Ti2Co2Cu (space group P4/mbm) | LDA | ΔH_f -0.31 eV/atom
Cr₂Pt₉Cu (space group P4/mmm, #123), Ti(Cr) defect, 1 of 8 replaced | PBEsol | substitution energy E_sub -2.73 eV
Ag₃Cu(112̄0) slab (space group R3̄m, #166), slab thickness = 12.7 Å | r2SCAN | workfunction 4.07 eV
VMoPt₁₂Pd₂ (space group I4/mmm, #139) | HSE12s | V/N 14.8 Å^3/atom